Computed values

r2SCAN predicts that an O atom (bonded to 1 Ga and 3 Zn; 3.06 Å from the defect) at interstitial H (charge +1; as a hydroxyl; nearest metals In at 2.5 Å, Zn at 2.6 Å, Zn at 2.8 Å, Ga at 2.9 Å and Zn at 3.2 Å) in low-density non-crystalline InGaZnO4 (mass density 5.53 g/cm³) (remark: not checked against measurements; a learned potential made the glass; without the cell's charged background, about 0.2 eV higher per unit of positive charge; with the core hole its sign may differ) has an O 1s binding energy shift without final-state effects, relative to the O average in the defect-free film of 0.48 eV and an initial-state O 1s core-level shift (CLS) from the same atom's binding energy in the pristine structure of 0.12 eV.